First-principles data

Formula, Case, Functional, Remark, Energy change on adsorption of the intact molecule (negative if bound) [eV]
non-crystalline SiO₂ with 4.1 surface OH groups per square nanometer, "WF6 adsorbed on a full inhibitor layer of (dimethylamino)trimethylsilane (bound by SiMe3(NMe2) + H* → SiC3H9* + C2H7N; 2.8 per nm²), less one molecule per cell,, 1.45 nm² cell", optB88-vdW//r2SCAN+rVV10, not checked against measurements; one patch of a glass that a learned potential made; the slab has a lower form, -0.51